Computed values

V₂CrRbO₇ (space group P2/c, #13) by hybrid DFT (HSE06) => maximum absolute local magnetic moment on Cr (atomic-sphere integration) 2.41 μ_B
IrTiBa₂O₆ (space group Fm-3m, #225) by hybrid DFT (HSE06) => maximum absolute local magnetic moment on Ir (atomic-sphere integration) 0.46 μ_B
NbInCsCl₆ (space group C2/c, #15) by hybrid DFT (HSE06) => maximum absolute local magnetic moment on Nb (atomic-sphere integration) 0.63 μ_B
MgPbKCl₆ (space group P-31c, #163) by hybrid DFT (HSE06) => maximum absolute local magnetic moment on Pb (atomic-sphere integration) 0.20 μ_B, maximum absolute local magnetic moment on Cl (atomic-sphere integration) 0.11 μ_B
PaNi₂Rb₃O₆ (space group C2/m, #12) by hybrid DFT (HSE06) => maximum absolute local magnetic moment on Ni (atomic-sphere integration) 1.72 μ_B
NiZnAg₂F₆ (space group P-1, #2) by hybrid DFT (HSE06) => maximum absolute local magnetic moment on Ni (atomic-sphere integration) 1.76 μ_B
SrLa3Mn3CrO12 (space group R3) by hybrid DFT (HSE06) => maximum absolute local magnetic moment on Mn (atomic-sphere integration) 3.77 μ_B, maximum absolute local magnetic moment on Cr (atomic-sphere integration) 2.38 μ_B
NiCdGe₂O₆ (space group C2/c, #15) by hybrid DFT (HSE06) => maximum absolute local magnetic moment on Ni (atomic-sphere integration) 1.73 μ_B
CuInO₅P (space group Pnma, #62) by hybrid DFT (HSE06) => maximum absolute local magnetic moment on Cu (atomic-sphere integration) 0.76 μ_B
Sr2Ca6Mn7FeO24 (space group Amm2) by hybrid DFT (HSE06) => maximum absolute local magnetic moment on Fe (atomic-sphere integration) 3.39 μ_B, maximum absolute local magnetic moment on Mn (atomic-sphere integration) 2.62 μ_B
TiMnLaCaO₆ (space group Pc, #7) by hybrid DFT (HSE06) => maximum absolute local magnetic moment on Mn (atomic-sphere integration) 3.27 μ_B
MgFe2Cl8 (space group C2/m) by hybrid DFT (HSE06) => maximum absolute local magnetic moment on Fe (atomic-sphere integration) 3.90 μ_B, maximum absolute local magnetic moment on Cl (atomic-sphere integration) 0.20 μ_B